- amorphous 5:1:3 indium-gallium-zinc oxide, O atom (bonded to 3 In; 3.54 Å from the defect) at interstitial H (charge -1; as a hydroxyl; nearest metals Zn at 2.6 Å, In at 2.6 Å, Ga at 2.6 Å, Zn at 2.6 Å and Ga at 2.7 Å): LAK on r2SCAN geometries (remark: such values missed their lab check; a learned potential made the glass; it may ionize in a larger cell; metals trap two of the electrons, and in HSE06 such forms are almost never as stable as charge +1; includes a lasting rearrangement of the glass) electric quadrupole coupling constant C_Q of the O-17 nucleus 4.22 MHz
- diamond (carbon), Sn_C-Cᵢ complex, lowest-energy structure taken separately for each charge: DFT (r2SCAN) (remark: depends on the cell's size; the spin is unsure) charge-state transition level (+1/0) referenced to the VBM 0.68 eV, rate of change with pressure of ET − EV for the (+1/0) level 3 meV/GPa, d[EC − ε(+1/0)]/dP 2 meV/GPa
- Hf₀.₅Zr₀.₅O₂/SiO₂/Si(001), Zr atom (bonded to 6 O at 2.03 to 2.28 Å and 1 H at 2.05 Å; bonded to the added H; 5.0 Å into the amorphous Hf0.5Zr0.5O2 from the SiO2/Hf0.5Zr0.5O2 interface nearest the channel's upper face) at interstitial H (charge -1; 4.7 Å into the amorphous Hf0.5Zr0.5O2 from the SiO2/Hf0.5Zr0.5O2 interface nearest the channel's lower face) in a stack: HSE06 ΔSCF (remark: atoms' shifts narrowly missed their lab check; one small model of the interface; a final state kept from drawing electrons into an empty level) Zr 3d BE shift (reference: mean peak position inside the amorphous Hf₀.₅Zr₀.₅O₂, defect absent) -0.46 eV
- aluminium nitride, B_Al-Ga_Al complex, charge +1, C1 symmetry, local vibrational mode: the highest of 2: DFT (r2SCAN) harmonic vibrational frequency 962 cm⁻¹, ω_harm (defect B: ¹¹B → ¹⁰B) 991 cm⁻¹, ν̃_harm (¹⁴N → ¹⁵N at an N 1.52 Å from the defect B) 957 cm⁻¹